Simulation summary

With r2SCAN, we obtain for Ba2 La2 O5 (Pbam, #55) a mass per unit volume of 5.76 g cm⁻³, an energy relative to the most stable decomposition products of 58 meV atom⁻¹ and a cohesive energy of 6.13 eV per atom.